{"compound": "V2W3N5", "space_group": "Cm", "system": "neutral O interstitial, 30-atom cell", "method": "DFT-r2SCAN", "largest displacement of a host atom [Å]": 0.616}
{"compound": "AuO8RbS2", "space_group": "#2", "system": "Au_{i}[0] center, 36-atom cell", "method": "DFT-HSE06", "largest displacement of a host atom [Å]": 0.580}
{"compound": "MnPd2Au", "space_group": "P4/mmm", "system": "neutral H interstitial, 32-atom cell", "method": "DFT-r2SCAN", "largest displacement of a host atom [Å]": 0.065}
{"compound": "Hf2Se6Sn", "space_group": "#12", "system": "Se_{i}[0] center, 27-atom cell", "method": "r²SCAN+D3(BJ)", "largest displacement of a host atom [Å]": 0.581}